DFT results

r2SCAN+U predicts that weberite-type Ag₂NiCrF₇ (Imma) has a Cr–F nearest-neighbor distance of 1.90 Å, a Ni–F nearest-neighbor distance of 1.98 Å and an Ag–F nearest-neighbor distance of 2.30 Å. r2SCAN+rVV10 predicts that C₈H₁₆BaN₄O₉S₂ (P-1) has a Ba–O nearest-neighbor distance of 2.72 Å. r2SCAN+U+rVV10 gives Cs2InTiBr6 (C2/m) a Ti–Br nearest-neighbor distance of 2.59 Å, an In–Br nearest-neighbor distance of 3.11 Å and a Cs–Br nearest-neighbor distance of 3.70 Å. DFT-r2SCAN gives CdV₂O₆ (cadmium metavanadate) (C2/m) a V–O nearest-neighbor distance of 1.63 Å and a Cd–O nearest-neighbor distance of 2.23 Å. DFT-r2SCAN gives AlRhO₃ (P6₃/mmc) an Al–O nearest-neighbor distance of 1.80 Å and a Rh–O nearest-neighbor distance of 2.06 Å. r2SCAN+rVV10 gives CsHTe (Amm2) a shortest H–H bond length of 0.75 Å, a shortest Te–Te bond length of 2.81 Å and a Cs–H nearest-neighbor distance of 3.24 Å. r2SCAN+rVV10 gives Sm(NH2SO3)3·2H2O (P-1) a H–O nearest-neighbor distance of 0.97 Å, a N–H nearest-neighbor distance of 1.02 Å, a S–O nearest-neighbor distance of 1.45 Å and a Sm–O nearest-neighbor distance of 2.36 Å. DFT-r2SCAN gives La3Pt8Zn (R3m) a shortest Pt–Pt bond length of 2.71 Å, a Pt–Zn nearest-neighbor distance of 2.74 Å and a La–Pt nearest-neighbor distance of 3.04 Å. DFT-r2SCAN gives ScNbGaC (P-6m2) a Nb–C nearest-neighbor distance of 2.18 Å, a Sc–C nearest-neighbor distance of 2.26 Å, a Nb–Ga nearest-neighbor distance of 2.85 Å and a Sc–Ga nearest-neighbor distance of 3.00 Å. DFT-r2SCAN predicts that SrPdAgIn (R3m) has a Pd–In nearest-neighbor distance of 2.73 Å, an Ag–In nearest-neighbor distance of 2.82 Å and a Sr–Pd nearest-neighbor distance of 3.08 Å. DFT-r2SCAN predicts that PdAu2Zn3 (P4/mmm) has a Pd–Zn nearest-neighbor distance of 2.62 Å and an Au–Zn nearest-neighbor distance of 2.73 Å. r2SCAN+U gives RaMn(CO₃)F₂ (P6₃/m) a C–O nearest-neighbor distance of 1.28 Å, a Mn–F nearest-neighbor distance of 2.06 Å and a Ra–F nearest-neighbor distance of 2.91 Å. DFT-r2SCAN predicts that Sr₂AuIn₇ (P4mm) has an Au–In nearest-neighbor distance of 2.68 Å, a shortest In–In bond length of 2.80 Å, a Sr–Au nearest-neighbor distance of 3.58 Å and a Sr–In nearest-neighbor distance of 3.60 Å. r2SCAN+rVV10 predicts that Rb₆PbCl₈ (R-3) has a Pb–Cl nearest-neighbor distance of 2.89 Å and a Rb–Cl nearest-neighbor distance of 3.26 Å. r2SCAN+rVV10 predicts that Fr2KAt3 (P-3m1) has a K–At nearest-neighbor distance of 3.65 Å and a Fr–At nearest-neighbor distance of 3.96 Å. DFT-r2SCAN predicts that TiTaMn₂ (P4/mmm) has a Ta–Mn nearest-neighbor distance of 2.61 Å and a Ti–Mn nearest-neighbor distance of 2.61 Å. r2SCAN+rVV10 predicts that C₁₀H₁₈N₈NiO₂ (P-1) has a N–H nearest-neighbor distance of 1.01 Å, a C–H nearest-neighbor distance of 1.09 Å, an O–N nearest-neighbor distance of 1.24 Å, a shortest N–N bond length of 1.30 Å, a C–N nearest-neighbor distance of 1.32 Å and a Ni–N nearest-neighbor distance of 1.84 Å. DFT-r2SCAN gives Sc₈FeAl₂ (C2/m) a Sc–Fe nearest-neighbor distance of 2.68 Å and a Sc–Al nearest-neighbor distance of 2.84 Å. r2SCAN+rVV10 predicts that Sc₂HI₃ (C2/m) has a Sc–H nearest-neighbor distance of 2.06 Å and a Sc–I nearest-neighbor distance of 2.84 Å. r2SCAN+rVV10 predicts that La₂GeSe (Pmmn) has a La–Ge nearest-neighbor distance of 3.01 Å and a La–Se nearest-neighbor distance of 3.08 Å. DFT-r2SCAN gives SrYPd4 (F-43m) a shortest Pd–Pd bond length of 2.73 Å, a Sr–Pd nearest-neighbor distance of 3.21 Å and an Y–Pd nearest-neighbor distance of 3.21 Å. r2SCAN+rVV10 predicts that Ca5LaTe6 (C2/m) has a Ca–Te nearest-neighbor distance of 3.14 Å and a La–Te nearest-neighbor distance of 3.22 Å. DFT-r2SCAN predicts that CsPO₂F₂ (cesium difluorophosphate) (Pnma) has a P–O nearest-neighbor distance of 1.48 Å, a P–F nearest-neighbor distance of 1.58 Å and a Cs–O nearest-neighbor distance of 3.08 Å. DFT-r2SCAN gives Y2Fe2Al (Immm) a shortest Fe–Fe bond length of 2.49 Å, a Fe–Al nearest-neighbor distance of 2.58 Å and an Y–Fe nearest-neighbor distance of 3.01 Å. DFT-r2SCAN predicts that SrCa₂SiO (P4/mmm) has a Ca–O nearest-neighbor distance of 2.38 Å, a Sr–O nearest-neighbor distance of 2.47 Å and a Sr–Si nearest-neighbor distance of 3.36 Å. r2SCAN+rVV10 gives C₂₄H₁₈BrCo₂KO₈ (P-1) a H–C nearest-neighbor distance of 1.08 Å, a H–O nearest-neighbor distance of 1.12 Å, a C–O nearest-neighbor distance of 1.23 Å, a shortest C–C bond length of 1.42 Å, a Co–C nearest-neighbor distance of 2.01 Å and a H–Br nearest-neighbor distance of 2.63 Å. r2SCAN+rVV10 predicts that C₁₃H₉N₃O₄Se (P-1) has a N–Se nearest-neighbor distance of 1.78 Å. r2SCAN+rVV10 gives TiP₂S₆ (R3) a P–S nearest-neighbor distance of 2.03 Å and a Ti–S nearest-neighbor distance of 2.45 Å. r2SCAN+U predicts that Ba₂Cu₂VF₁₂ (P-1) has a V–F nearest-neighbor distance of 1.80 Å, a Cu–F nearest-neighbor distance of 1.86 Å and a Ba–F nearest-neighbor distance of 2.71 Å. DFT-r2SCAN predicts that HfCr₂Ga₄ (I4/mmm) has a shortest Ga–Ga bond length of 2.54 Å, a shortest Cr–Cr bond length of 2.59 Å and a Hf–Ga nearest-neighbor distance of 2.79 Å. DFT-r2SCAN predicts that Hf₃Ti₂Zn (Cmmm) has a Hf–Zn nearest-neighbor distance of 2.92 Å and a Hf–Ti nearest-neighbor distance of 2.94 Å. DFT-r2SCAN predicts that K₃AgZn₂F₉ (P-3m1) has a Zn–F nearest-neighbor distance of 1.99 Å, an Ag–F nearest-neighbor distance of 2.20 Å and a K–F nearest-neighbor distance of 2.90 Å.